Simulation summary

Be3 N4 W1 [I-42m]
functional: DFT (r2SCAN)
net magnetic moment: 0.00 μB per atom

Cs2NaInF6 double perovskite
functional: hybrid DFT (HSE06)
calculated band gap: 7.76 eV

Sb1 Sn1 Te2 Y2 [P-4m2]
functional: DFT (r2SCAN)
resistivity at 300 K: 41.8 μΩ cm

MgWO4 [C2/m]
functional: DFT (r2SCAN)
density: 5.94 g/cm³
energy above competing phases: 37 meV/atom
cohesive energy: 6.12 eV/atom
observed: MgWO4 (P2/c): density = 6.89 g/cm³

Cu1 K1 Se1 [P63/mmc]
functional: r2SCAN+rVV10 with independent particles and HSE06's gap, at long wavelengths
long-wave birefringence by independent particles: 0.533
long-wave refractive index by independent particles: 2.40

Cr3 Mg1 Na4 O12 [I-4], temperature: 300
functional: Boltzmann equation in PET-MAD, on a structure that the potential relaxed and DFT didn't
mean lattice thermal conductivity at 300 K by the Boltzmann equation in a learned potential: 0.92 W/(m K)
lattice thermal conductivity in its best direction at 300 K by the Boltzmann equation in a learned potential: 1.03 W/(m K)
lattice thermal conductivity in its worst direction at 300 K by the Boltzmann equation in a learned potential: 0.70 W/(m K)
ratio of the best direction's lattice thermal conductivity to the worst's at 300 K by the Boltzmann equation in a learned potential: 1.46
mean lattice thermal conductivity with one isotope of each element at 300 K by the Boltzmann equation in a learned potential: 0.92 W/(m K)
mean width of the phonons, as a share of their frequency, at 300 K by the Boltzmann equation in a learned potential: 6.8 %

TiNbAl [P63/mmc]
functional: DFT (r2SCAN)
volume: 16.7 Å³ per atom

Ca1 F6 Pb1 [R-3]
functional: r2SCAN+rVV10
change of the mean refractive index with pressure: 20.69 10⁻³ per GPa
largest stress-optic coefficient: 14.8 per TPa
largest acousto-optic figure of merit for longitudinal sound: 14.75 10⁻¹⁵ s³/kg
largest Brillouin figure n⁷p²/ρv: 117.9 10⁻⁹ m² s/kg

SbOBr [Pnma]
functional: r2SCAN+D4
volume: 24.8 Å³ per atom

TaAs2S2 [R3m]
functional: r2SCAN+D3
net magnetic moment: 0.11 μB per atom

Nb2 O8 Sc1 Tb1 [P2]
functional: DFT-PBEsol
remark: 4f moments left out
net magnetic moment: 0.00 μB per atom

O7 P2 Zn2 [C2/c]
functional: r2SCAN+rVV10
change of the mean refractive index with pressure: 7.70 10⁻³ per GPa
largest stress-optic coefficient: 9.3 per TPa
largest acousto-optic figure of merit for longitudinal sound: 7.90 10⁻¹⁵ s³/kg
largest Brillouin figure n⁷p²/ρv: 61.7 10⁻⁹ m² s/kg

PSeCl [P21/c]
functional: the Bethe-Salpeter equation (on r2SCAN's bands)
binding energy of the lowest singlet exciton by the Bethe-Salpeter equation: 0.611 eV
height of the first bright exciton above the lowest singlet: 0.000 meV
total oscillator strength of the first bright exciton: 0.61 per nm³
best-polarised oscillator strength of the first bright exciton: 1.8 per nm³
height of the lowest singlet exciton above the lowest triplet: 314.0 meV

As1 K1 Zn1 [P63/mmc]
functional: r2SCAN, of the electrons alone
refractive index: 2.891

Al1 Ca2 Ir1 [R3m]
functional: DFT (r2SCAN)
net magnetic moment: 0.00 μB per atom

CaNH [R3m]
functional: PBEsol, harmonic
lowest optical phonon at Γ (negative if imaginary) by PBEsol: 208 cm⁻¹
highest phonon at Γ without the LO shift by PBEsol: 3204 cm⁻¹
lowest phonon among the waves that double the cell (negative if imaginary) by PBEsol: 106 cm⁻¹
most imaginary phonon (negative, or 0 if there is none) by PBEsol: 0 cm⁻¹
top of the phonon spectrum by PBEsol: 3219 cm⁻¹
mean phonon frequency by PBEsol: 711 cm⁻¹